Simulation summary

With r2SCAN, we obtain for Hf$_{3}$BN$_{5}$ (space group Pnma) a cell volume per atom of 11.4 Å³ per atom.